Computed values

- LiO₂Sc in P4₁2₁2: PBEsol B0 69 GPa
- GeIn₂O₇Si in Cm, +2% equibiaxial strain in (010), other strain components zero: PBEsol conduction-band effective mass 0.28 m₀
- Ba₃Fe₂MoO₉ in P6₃/mmc: PBE+U volume 13.8 Å³ per atom
- GeNiPt₃Si₃ in Pm, (010)-plane biaxial strain: -3.6%: PBE cell length a 5.348 Å, lattice constant b 3.743 Å, lattice constant c 5.789 Å, D_calc 11.48 g/cc, average nearest-neighbor distance 2.400 Å, shortest center-to-vertex distance in the Ni coordination polyhedron 2.364 Å